indium monophosphide in F-43m, ordered alloy with silicon at a site fraction x = 1/8 on the indium sublattice, electrically neutral F-43m cell of In7SiP8, tensile test along [111], fully relaxed apart from the imposed strain by PBEsol -> true stress at 18.8% elongation 10.9 GPa, true stress at 20% elongation 9.20 GPa